Formula & Symmetry & Theory & ΔE relative to C2221 [meV per atom] \\
\hline
SiO2 (silica) & I-42d, #122 & DFT-PBEsol & -3.87 \\